{"compound": "reaction CH3NCH* + O* → CH3NC* + OH* on the Ru(0001) surface", "method": "rev-vdW-DF2", "remark": "this method missed its lab check", "ΔE‡ from the separately adsorbed reactants [eV]": 1.91}
{"compound": "reaction Mo(Cp)* + O* → Mo(cyclo[CCHCHCHCH])* + OH* on Mo(110)", "method": "optB88-vdW//rev-vdW-DF2", "remark": "the same calculation in rev-vdW-DF2 missed its lab check; the barrier may be far too high, as the path may not begin at the reactant's lowest pose", "ΔE‡ from the separately adsorbed reactants [eV]": 1.54}
{"compound": "reaction SiCl* + H* → HCl* + Si* on Rh(211)", "method": "optB88-vdW//rev-vdW-DF2", "remark": "the same calculation in rev-vdW-DF2 missed its lab check; the path may rise further; only an estimate, as no saddle converged; a reactant or product has no intact minimum", "ΔE‡ from the separately adsorbed reactants [eV]": 3.02}